Relaxed structures from a DFT study of an O vacancy near the interface of orthorhombic HfO2(100) on amorphous SiO2

They can include metastable forms and reference structures, such as a clean host or a free molecule. Learned potentials proposed many of the starting structures, and made any amorphous part.

A periodic cell (Hf50O173Si37, charge +2), relaxed in r2SCAN:
260
Lattice="11.2608 0 0 0.0512 11.2991 0 0 0 25.829" pbc="T T T"
O 9.626 7.982 0.007
O 11.143 10.24 0.021
O 6.718 1.073 0.101
O 2.853 6.023 0.149
O 4.918 7.652 0.194
O 9.27 1.9 0.274
O 0.321 6.762 0.322
O 7.222 8.842 0.27
O 4.853 4.136 0.425
O 2.435 10.922 0.374
Hf 2.404 1.839 0.934
Hf 9.069 4.103 0.924
Hf 1.073 4.956 0.932
Hf 3.534 9.294 1.053
Hf 11.245 8.584 1.163
Hf 6.802 10.694 1.224
Hf 5.883 2.777 1.327
Hf 4.607 5.884 1.254
Hf 10.418 0.616 1.415
Hf 8.19 7.374 1.394
O 8.751 10.696 1.744
O 4.228 1.577 1.769
O 10.863 3.675 1.827
O 6.54 6.178 1.869
O 1.843 8.414 1.885
O 0.944 1.084 2.442
O 7.673 3.308 2.398
O 2.023 3.385 2.445
O 5.323 10.042 2.375
O 9.9 7.89 2.543
O 8.858 5.575 2.564
O 4.151 7.871 2.616
O 6.469 1.004 2.717
O 3.244 5.555 2.661
O 10.996 10.184 2.657
O 0.732 6.084 2.943
O 7.488 8.605 2.999
O 3.016 10.662 3.006
O 9.764 1.611 3.112
O 5.301 3.938 3.051
Hf 4.588 0.494 3.565
Hf 0.265 2.833 3.59
Hf 7.027 5.074 3.616
Hf 2.417 7.282 3.578
Hf 9.24 9.649 3.679
Hf 5.632 8.538 3.917
Hf 1.256 10.829 3.945
Hf 7.92 1.798 4
Hf 3.432 4.036 3.998
Hf 10.269 6.263 3.987
O 3.489 1.936 4.46
O 10.304 4.206 4.513
O 5.791 6.472 4.471
O 1.251 8.735 4.49
O 8.07 11.037 4.524
O 0.507 1.274 5.008
O 7.273 3.541 5.044
O 9.537 8.062 5.035
O 5.048 10.297 4.984
O 2.74 5.788 5.117
O 1.677 3.519 5.23
O 8.43 5.791 5.184
O 3.916 8.034 5.206
O 10.665 10.329 5.234
O 6.17 1.274 5.351
O 4.653 4.225 5.744
O 0.168 6.486 5.729
O 6.918 8.768 5.667
O 2.445 11.028 5.706
O 9.131 2.01 5.755
Hf 2.291 1.773 6.242
Hf 4.553 6.307 6.231
Hf 0.083 8.583 6.219
Hf 6.834 10.805 6.237
Hf 9.071 4.059 6.254
Hf 8.103 7.381 6.545
Hf 3.635 9.615 6.54
Hf 10.328 0.618 6.565
Hf 1.366 5.101 6.639
Hf 5.833 2.848 6.654
O 6.399 6.192 7.092
O 1.917 8.495 7.116
O 4.093 1.727 7.191
O 10.904 3.937 7.164
O 8.623 10.809 7.186
O 0.822 1.127 7.582
O 9.875 7.918 7.618
O 5.376 10.189 7.604
O 7.603 3.408 7.687
O 3.161 5.619 7.712
O 8.769 5.651 7.801
O 4.277 7.922 7.795
O 10.995 10.154 7.774
O 1.996 3.365 7.971
O 6.455 1.153 8.058
O 7.508 8.513 8.296
O 3.054 10.75 8.336
O 9.74 1.731 8.429
O 0.789 6.218 8.352
O 5.234 3.925 8.475
Hf 6.922 5.213 8.84
Hf 2.516 7.412 8.84
Hf 9.211 9.67 8.824
Hf 4.651 0.586 8.895
Hf 0.172 2.873 8.917
Hf 10.198 6.396 9.137
Hf 1.201 10.771 9.104
Hf 5.668 8.65 9.214
Hf 7.923 1.885 9.318
Hf 3.413 4.056 9.334
O 1.2 8.71 9.626
O 5.643 6.545 9.68
O 10.3 4.345 9.819
O 8.307 11.188 9.999
O 0.64 1.224 10.099
O 3.597 1.946 10.061
O 9.592 8.122 10.21
O 5.196 10.429 10.2
O 7.305 3.693 10.313
O 2.728 5.839 10.299
O 8.368 5.954 10.346
O 10.682 10.33 10.321
O 3.875 8.207 10.47
O 1.6 3.527 10.677
O 6.304 1.397 10.863
O 7.022 8.866 10.86
O 0.042 6.539 11.012
O 2.259 10.8 11.019
O 9.15 2.23 11.123
O 4.598 4.325 11.161
Hf 2.163 1.507 11.448
Hf 9.011 4.28 11.425
Hf 4.426 6.489 11.444
Hf 0.159 8.647 11.407
Hf 9.871 0.389 11.624
Hf 6.771 10.745 11.619
Hf 1.295 5.288 11.835
Hf 8.264 7.516 11.785
Hf 5.96 3.103 11.896
O 6.346 6.426 12.139
O 1.868 8.299 12.303
Hf 3.318 9.621 12.431
O 10.757 4.025 12.54
O 0.172 1.434 12.635
O 8.366 11.209 12.66
O 8.757 5.806 12.935
O 9.908 8.128 12.86
O 10.926 10.283 12.888
O 3.09 5.796 12.971
O 3.083 0.657 13.07
O 4.643 7.922 13.113
O 5.303 10.765 13.072
O 7.402 3.841 13.171
Si 0.234 2.854 13.275
O 1.877 3.243 13.281
O 5.103 2.171 13.375
O 7.296 8.398 13.426
Si 6.115 7.347 13.521
O 0.782 5.875 13.729
Si 4.53 0.735 13.828
Si 10.329 9.239 13.994
Si 7.774 5.184 14.091
O 2.802 9.766 14.335
Si 2.23 6.098 14.369
O 6.495 6.127 14.577
O 0.343 8.707 14.818
Si 2.01 3.366 14.947
O 0.291 2.843 14.955
O 9.183 9.594 15.078
O 2.525 7.361 15.299
Si 1.889 8.863 15.285
O 2.481 4.799 15.382
O 8.659 4.963 15.423
O 4.649 0.685 15.463
O 2.663 2.16 15.684
O 0.322 0.308 15.982
Si 11.097 1.797 16.269
O 9.503 1.857 16.369
O 9.447 7.346 16.378
Si 4.049 1.81 16.472
O 4.899 3.198 16.564
Si 9.124 8.933 16.574
Si 9.345 5.766 16.673
O 1.734 9.503 16.783
O 10.752 5.003 16.991
O 7.382 3.065 17.218
Si 0.489 10.455 17.179
O 7.69 9.133 17.34
O 0.582 2.675 17.387
O 10.339 9.668 17.381
Si 8.641 2.225 17.72
Si 5.955 3.61 17.736
O 3.668 1.364 17.976
Si 10.998 3.865 18.137
O 6.043 5.181 18.124
O 8.574 5.553 18.057
O 0.689 0.079 18.483
O 8.194 0.885 18.475
O 9.642 3.118 18.638
Si 7.022 8.922 18.838
O 5.56 2.766 19.05
Si 7.295 5.823 18.983
O 5.417 9.057 19.15
O 0.609 4.377 19.348
O 7.299 7.396 19.251
Si 4.274 1.857 19.419
O 1.279 6.923 19.678
O 7.757 9.978 19.815
Si 8.408 0.123 19.895
O 0.552 9.391 20.008
Si 0.292 10.967 19.991
O 4.782 0.564 20.2
O 10.009 11.261 20.212
O 3.298 2.669 20.435
O 7.452 5.074 20.396
Si 1.139 5.472 20.382
O 3.066 8.76 20.423
Si 1.534 8.262 20.56
Si 4.676 8.786 20.592
O 2.595 5.104 20.932
O 1.047 0.487 21.099
O 7.827 1.034 21.072
O 5.061 4.42 21.166
O 5.178 7.419 21.304
Si 3.565 3.943 21.442
O 0.138 5.561 21.647
Si 6.562 4.65 21.679
O 5.094 9.89 21.707
Si 4.723 0.159 21.772
O 1.026 7.983 22.079
O 7.168 3.293 22.277
O 3.285 0.413 22.393
Si 7.222 1.696 22.387
Si 1.717 0.683 22.542
O 5.771 1.033 22.632
O 6.489 5.792 22.824
Si 0.415 6.658 22.811
Si 5.448 7.034 22.859
O 3.414 3.72 23.045
O 1.436 2.167 23.125
O 4.06 6.711 23.613
O 1.214 10.907 23.633
O 8.143 1.42 23.703
O 10.319 6.788 23.664
O 6.165 8.231 23.709
O 1.583 6.228 23.828
Si 2.544 2.869 24.119
Si 2.797 6.963 24.625
O 3.338 1.751 24.953
O 2.616 8.488 25.138
Si 7.917 1.917 25.205
Si 10.124 6.433 25.243
Si 5.859 8.686 25.207
Si 1.132 11.077 25.218
O 1.882 3.579 25.48
O 10.626 4.779 25.485
O 7.415 3.413 25.582
O 5.185 10.11 25.592
O 0.586 1.248 25.748
O 8.583 5.882 25.795

A periodic cell (Hf50O173Si37, charge +1, net moment 1 μB), relaxed in r2SCAN:
260
Lattice="11.2608 0 0 0.0512 11.2991 0 0 0 25.829" pbc="T T T"
O 9.639 7.995 0.026
O 11.175 10.237 0.028
O 6.729 1.076 0.093
O 2.862 6.028 0.18
O 4.922 7.651 0.214
O 9.285 1.901 0.272
O 0.328 6.769 0.345
O 7.228 8.841 0.269
O 4.864 4.146 0.423
O 2.462 10.936 0.394
Hf 2.421 1.851 0.938
Hf 9.078 4.115 0.939
Hf 1.082 4.959 0.948
Hf 3.552 9.313 1.106
Hf 11.263 8.592 1.187
Hf 6.821 10.702 1.232
Hf 5.896 2.788 1.334
Hf 4.623 5.883 1.28
Hf 10.437 0.619 1.425
Hf 8.202 7.389 1.415
O 8.77 10.697 1.74
O 4.244 1.585 1.766
O 10.871 3.682 1.836
O 6.554 6.189 1.882
O 1.859 8.423 1.909
O 0.966 1.093 2.447
O 7.687 3.319 2.401
O 2.033 3.401 2.433
O 5.346 10.051 2.393
O 8.87 5.586 2.573
O 9.915 7.9 2.561
O 6.493 1.015 2.695
O 3.257 5.568 2.683
O 4.165 7.885 2.653
O 11.012 10.196 2.673
O 5.311 3.957 3.045
O 0.744 6.09 2.958
O 7.502 8.613 3.013
O 3.039 10.665 3.02
O 9.783 1.617 3.113
Hf 4.626 0.51 3.587
Hf 0.283 2.839 3.603
Hf 7.042 5.087 3.635
Hf 2.432 7.29 3.614
Hf 9.258 9.655 3.709
Hf 7.937 1.806 4.001
Hf 3.439 4.049 4.015
Hf 10.28 6.272 4.008
Hf 5.652 8.55 3.959
Hf 1.28 10.835 3.968
O 3.487 1.945 4.448
O 10.311 4.207 4.519
O 5.81 6.48 4.494
O 1.268 8.743 4.512
O 8.078 11.049 4.52
O 0.521 1.281 5.018
O 7.289 3.545 5.042
O 5.059 10.307 5.002
O 2.748 5.8 5.135
O 9.548 8.069 5.052
O 1.688 3.531 5.228
O 8.44 5.799 5.194
O 6.15 1.286 5.273
O 3.939 8.04 5.252
O 10.687 10.333 5.251
O 4.66 4.236 5.738
O 0.178 6.494 5.736
O 6.934 8.777 5.692
O 2.459 11.031 5.725
O 9.129 2.002 5.769
Hf 2.312 1.779 6.256
Hf 9.084 4.063 6.271
Hf 4.569 6.312 6.271
Hf 0.094 8.591 6.25
Hf 6.84 10.849 6.257
Hf 10.34 0.62 6.595
Hf 5.835 2.837 6.633
Hf 8.104 7.386 6.577
Hf 3.647 9.627 6.593
Hf 1.372 5.11 6.658
O 6.41 6.2 7.136
O 1.923 8.503 7.146
O 4.122 1.689 7.164
O 10.917 3.931 7.169
O 8.661 10.762 7.161
O 0.856 1.122 7.594
O 9.88 7.93 7.635
O 5.403 10.174 7.607
O 7.584 3.416 7.679
O 3.163 5.623 7.716
O 8.795 5.633 7.792
O 4.27 7.92 7.847
O 11.04 10.164 7.806
O 6.526 1.125 7.907
O 2.006 3.372 7.956
O 0.784 6.262 8.348
O 7.52 8.5 8.342
O 9.78 1.703 8.445
O 5.226 3.887 8.45
O 3.082 10.746 8.393
Hf 9.215 9.688 8.846
Hf 4.765 0.584 8.9
Hf 0.202 2.852 8.928
Hf 6.951 5.142 8.874
Hf 2.512 7.41 8.875
Hf 1.233 10.807 9.137
Hf 10.181 6.395 9.153
Hf 7.924 1.942 9.325
Hf 3.428 4.05 9.329
Hf 5.698 8.582 9.266
O 5.611 6.459 9.709
O 1.287 8.778 9.712
O 3.555 1.947 9.933
O 10.441 4.371 9.863
O 8.284 11.179 9.983
O 0.729 1.237 10.141
O 9.56 8.133 10.236
O 5.2 10.357 10.168
O 2.691 5.821 10.293
O 8.353 5.938 10.318
O 10.715 10.336 10.322
O 7.055 3.677 10.487
O 6.145 1.343 10.555
O 3.875 8.135 10.552
O 1.633 3.521 10.682
O 11.256 6.551 11.002
O 6.956 8.835 10.952
O 9.029 2.143 11.201
O 4.492 4.221 11.221
Hf 8.962 4.186 11.317
O 2.437 10.932 11.284
Hf 0.11 8.61 11.424
Hf 2.314 1.642 11.47
Hf 4.415 6.352 11.479
Hf 9.868 0.315 11.643
Hf 6.729 10.83 11.595
Hf 1.223 5.274 11.818
Hf 8.206 7.479 11.838
Hf 5.85 2.896 11.941
O 6.308 6.401 12.173
O 1.788 8.129 12.315
Hf 3.327 9.386 12.334
O 10.701 3.978 12.509
O 8.454 10.797 12.555
O 0.126 1.372 12.695
O 3.991 1.74 12.824
O 8.604 5.658 12.904
O 9.868 8.051 12.905
O 10.966 10.197 12.886
O 3.024 5.71 12.973
O 5.013 10.551 12.972
O 6.41 1.215 13.125
O 4.569 7.793 13.188
Si 0.158 2.818 13.271
O 1.798 3.213 13.28
O 7.021 3.79 13.355
O 7.266 8.298 13.526
Si 6.059 7.282 13.579
Si 4.979 0.717 13.69
O 0.714 5.831 13.728
Si 10.287 9.2 13.992
Si 7.622 5.109 14.105
O 2.674 9.837 14.19
Si 2.167 6.08 14.347
O 6.383 6.08 14.648
Si 1.949 3.357 14.936
O 0.285 8.673 14.851
O 0.24 2.833 14.969
O 9.169 9.611 15.093
O 2.503 7.382 15.214
Si 1.856 8.886 15.187
O 4.8 0.852 15.307
O 2.406 4.79 15.392
O 8.586 4.966 15.413
O 2.655 2.144 15.63
O 0.3 0.311 16
Si 11.047 1.79 16.274
O 9.452 1.828 16.369
Si 4.084 1.866 16.363
O 9.43 7.346 16.372
O 4.858 3.296 16.496
Si 9.298 5.763 16.638
Si 9.137 8.935 16.579
O 1.774 9.515 16.702
O 10.699 4.979 16.958
O 7.339 3.115 17.143
Si 0.528 10.433 17.158
O 0.52 2.655 17.413
O 7.711 9.15 17.366
O 10.374 9.65 17.384
Si 8.562 2.245 17.685
Si 5.926 3.688 17.668
O 3.759 1.353 17.863
Si 10.927 3.865 18.127
O 6.026 5.249 18.088
O 8.56 5.581 18.052
O 8.039 0.94 18.458
O 0.861 11.293 18.489
O 9.563 3.122 18.618
Si 7.017 8.943 18.849
O 5.543 2.837 18.982
Si 7.281 5.855 18.971
O 5.403 9.064 19.14
Si 4.293 1.876 19.33
O 0.51 4.399 19.349
O 7.297 7.422 19.282
O 1.222 6.934 19.686
O 7.726 10.017 19.829
Si 8.368 0.171 19.853
O 9.942 0.041 20.013
Si 0.274 10.964 19.967
O 4.823 0.609 20.145
O 0.455 9.382 20.1
O 3.284 2.671 20.334
O 7.416 5.08 20.372
Si 1.092 5.474 20.376
O 3.019 8.782 20.371
Si 1.495 8.267 20.573
Si 4.63 8.805 20.569
O 2.562 5.085 20.869
O 0.955 0.489 21.123
O 7.873 1.058 21.085
O 5.029 4.416 21.141
O 5.117 7.447 21.308
Si 3.532 3.923 21.383
Si 4.707 0.202 21.716
Si 6.526 4.661 21.657
O 0.138 5.555 21.678
O 5.032 9.924 21.672
O 1.069 7.96 22.108
O 3.259 0.497 22.297
O 7.142 3.312 22.263
Si 7.221 1.717 22.381
Si 1.689 0.697 22.535
O 5.769 1.04 22.595
O 6.456 5.813 22.792
Si 0.431 6.648 22.842
Si 5.414 7.054 22.859
O 3.368 3.692 22.984
O 1.385 2.169 23.133
O 4.045 6.713 23.63
O 1.269 10.902 23.643
O 8.136 1.448 23.699
O 10.331 6.803 23.684
O 6.135 8.249 23.71
O 1.587 6.216 23.867
Si 2.517 2.871 24.104
Si 2.796 6.971 24.663
O 3.323 1.754 24.927
Si 7.928 1.927 25.211
O 2.617 8.497 25.167
Si 5.855 8.688 25.223
Si 1.166 11.077 25.231
Si 10.133 6.446 25.265
O 1.885 3.593 25.47
O 10.634 4.791 25.495
O 7.428 3.422 25.589
O 5.187 10.113 25.613
O 0.604 1.246 25.751
O 8.592 5.896 25.808

A periodic cell (Hf50O173Si37, charge +2), relaxed in r2SCAN:
260
Lattice="11.2608 0 0 0.0512 11.2991 0 0 0 25.829" pbc="T T T"
O 6.734 1.089 0.126
O 2.884 6.004 0.072
O 0.385 6.752 0.241
O 4.957 7.653 0.191
O 7.265 8.84 0.266
O 2.468 10.907 0.348
O 9.291 1.945 0.372
O 4.833 4.114 0.438
Hf 2.423 1.825 0.915
Hf 1.116 4.958 0.933
Hf 9.103 4.122 0.973
Hf 3.563 9.276 1.027
Hf 11.271 8.55 1.126
Hf 4.614 5.881 1.231
Hf 6.82 10.691 1.22
Hf 10.452 0.589 1.411
Hf 5.887 2.785 1.361
Hf 8.214 7.355 1.361
O 8.771 10.686 1.733
O 4.24 1.56 1.758
O 6.559 6.148 1.847
O 1.875 8.396 1.848
O 10.901 3.702 1.852
O 0.967 1.067 2.419
O 7.69 3.306 2.44
O 2.043 3.36 2.444
O 5.343 10.026 2.363
O 9.913 7.88 2.503
O 3.221 5.538 2.612
O 8.87 5.578 2.57
O 4.175 7.851 2.612
O 11.021 10.158 2.638
O 6.485 0.994 2.711
O 0.737 6.108 2.921
O 7.505 8.576 2.993
O 3.038 10.64 2.994
O 9.795 1.595 3.112
O 5.304 3.941 3.063
Hf 4.608 0.481 3.563
Hf 0.28 2.816 3.591
Hf 7.036 5.077 3.623
Hf 2.436 7.276 3.567
Hf 9.253 9.631 3.663
Hf 5.652 8.527 3.922
Hf 1.281 10.803 3.927
Hf 7.939 1.792 3.994
Hf 3.431 4.029 3.987
Hf 10.286 6.261 3.986
O 3.495 1.927 4.44
O 10.318 4.204 4.509
O 5.796 6.463 4.472
O 1.27 8.712 4.482
O 8.09 11.026 4.511
O 0.53 1.244 4.978
O 9.554 8.046 5.02
O 5.066 10.286 4.981
O 7.281 3.539 5.053
O 2.745 5.778 5.094
O 1.692 3.501 5.247
O 8.435 5.79 5.185
O 3.933 8.025 5.223
O 10.689 10.301 5.216
O 6.166 1.277 5.301
O 9.142 2.002 5.749
O 4.652 4.221 5.742
O 0.181 6.472 5.732
O 6.931 8.757 5.673
O 2.469 11.004 5.695
Hf 2.315 1.738 6.228
Hf 9.075 4.058 6.247
Hf 4.546 6.295 6.242
Hf 0.102 8.564 6.222
Hf 6.836 10.819 6.229
Hf 10.343 0.586 6.527
Hf 5.84 2.842 6.63
Hf 1.372 5.086 6.65
Hf 8.106 7.377 6.551
Hf 3.65 9.598 6.567
O 10.906 3.923 7.146
O 6.392 6.191 7.108
O 1.926 8.478 7.135
O 8.647 10.755 7.149
O 4.115 1.712 7.166
O 0.826 1.118 7.528
O 9.878 7.913 7.614
O 5.397 10.164 7.601
O 7.606 3.404 7.692
O 3.153 5.612 7.704
O 8.762 5.639 7.797
O 4.269 7.91 7.843
O 11.026 10.146 7.771
O 6.511 1.112 7.934
O 1.974 3.378 8.034
O 7.51 8.479 8.343
O 3.073 10.754 8.348
O 9.748 1.69 8.396
O 0.779 6.214 8.366
O 5.23 3.895 8.493
Hf 6.904 5.201 8.848
Hf 9.218 9.674 8.82
Hf 4.715 0.596 8.885
Hf 0.14 2.832 8.883
Hf 2.515 7.363 8.869
Hf 10.175 6.382 9.137
Hf 1.227 10.761 9.099
Hf 7.926 1.87 9.258
Hf 5.678 8.615 9.253
Hf 3.409 3.993 9.39
O 5.615 6.488 9.722
O 1.236 8.712 9.662
O 10.286 4.302 9.795
O 0.715 1.224 10.015
O 3.561 1.931 9.969
O 8.294 11.186 9.955
O 9.57 8.125 10.213
O 5.168 10.392 10.172
O 7.291 3.667 10.338
O 2.725 5.791 10.335
O 8.352 5.944 10.347
O 10.698 10.329 10.305
O 3.882 8.126 10.548
O 6.206 1.377 10.568
O 1.711 3.525 10.911
O 11.213 6.496 11.021
O 6.96 8.906 10.951
O 9.094 2.2 11.138
O 2.327 10.796 11.166
O 4.615 4.217 11.26
Hf 9.024 4.284 11.429
Hf 0.116 8.604 11.402
Hf 2.19 1.537 11.479
Hf 4.403 6.349 11.521
Hf 9.875 0.364 11.605
Hf 6.671 10.852 11.633
Hf 6.035 2.982 11.848
Hf 8.204 7.532 11.805
Hf 1.227 5.314 11.946
O 6.343 6.396 12.151
O 1.802 8.043 12.257
Hf 3.305 9.373 12.297
O 0.273 1.465 12.473
O 10.776 4.005 12.491
O 8.38 11.038 12.573
O 8.75 5.8 12.937
O 9.84 8.166 12.86
O 10.959 10.283 12.867
O 3.474 1.472 13.027
O 5.004 10.558 12.97
O 3.057 5.617 13.11
O 6.055 1.444 13.157
O 7.387 3.832 13.155
O 4.582 7.759 13.182
Si 11.206 2.74 13.369
O 7.258 8.313 13.523
Si 6.082 7.261 13.567
Si 4.723 0.71 13.731
O 0.739 5.861 13.833
Si 10.287 9.284 13.972
O 1.337 3.123 14.085
Si 7.765 5.159 14.08
O 2.641 9.816 14.129
O 10.154 2.296 14.509
Si 2.188 6.028 14.494
O 6.443 6.019 14.591
O 0.264 8.689 14.811
O 9.161 9.746 15.043
O 2.507 7.414 15.246
Si 1.835 8.9 15.174
O 4.702 0.759 15.362
O 8.654 5.011 15.427
Si 1.792 3.391 15.599
O 2.361 4.871 15.693
O 0.261 0.355 15.836
Si 10.624 1.666 15.912
O 2.704 2.214 16.08
O 9.276 7.492 16.322
Si 4.191 1.79 16.506
O 5.051 3.181 16.538
Si 9.08 9.094 16.541
O 0.376 2.99 16.584
Si 9.286 5.922 16.622
O 1.741 9.614 16.65
O 9.341 1.397 16.784
O 10.779 5.325 16.912
Si 0.498 10.554 17.074
O 7.509 3.173 17.309
O 7.663 9.333 17.334
O 10.353 9.755 17.329
Si 6.035 3.689 17.725
Si 11.047 4.062 17.867
O 4.042 1.218 18.014
Si 8.638 2.258 17.957
O 6.077 5.276 18.049
O 8.622 5.619 18.049
O 0.754 0.191 18.368
O 9.863 3.19 18.501
Si 7.033 9.015 18.83
Si 7.314 5.898 18.939
O 8.021 1.216 18.982
O 0.842 4.389 19.008
O 5.639 2.918 19.076
O 7.315 7.473 19.16
O 5.443 9.15 19.204
Si 4.492 1.853 19.454
O 1.376 6.925 19.559
O 0.694 9.431 19.829
O 7.835 9.984 19.832
Si 0.392 11.002 19.872
Si 8.469 0.11 20.079
O 10.1 11.275 20.067
Si 1.242 5.443 20.195
O 5.106 0.672 20.334
O 7.457 5.125 20.34
O 3.394 2.608 20.397
Si 1.57 8.259 20.472
O 3.121 8.719 20.489
Si 4.729 8.809 20.648
O 2.667 5.045 20.786
O 1.112 0.466 21.046
O 5.096 4.406 21.203
O 5.293 7.438 21.307
Si 3.601 3.901 21.4
O 8.033 0.689 21.486
O 0.222 5.5 21.463
Si 6.62 4.614 21.631
O 5.111 9.911 21.778
Si 4.828 0.197 21.866
O 0.913 7.967 21.93
O 7.257 3.208 22.091
O 3.341 0.484 22.341
Si 1.76 0.677 22.502
Si 7.303 1.657 22.508
Si 0.435 6.593 22.675
O 5.839 1.034 22.813
O 6.575 5.737 22.803
Si 5.541 6.992 22.853
O 3.374 3.715 22.998
O 1.423 2.147 23.095
O 10.36 6.65 23.582
O 4.142 6.68 23.588
O 1.284 10.89 23.598
O 1.651 6.256 23.674
O 6.252 8.181 23.719
O 8.24 1.559 23.817
Si 2.528 2.86 24.091
Si 2.838 6.949 24.552
O 3.331 1.741 24.916
O 2.676 8.473 25.083
Si 10.168 6.394 25.191
Si 5.907 8.674 25.197
Si 1.167 11.059 25.187
Si 7.941 1.967 25.31
O 1.885 3.57 25.462
O 10.659 4.756 25.502
O 5.232 10.102 25.566
O 0.6 1.222 25.723
O 7.411 3.45 25.669
O 8.62 5.863 25.776
O 9.669 7.945 25.774
O 11.184 10.211 25.82
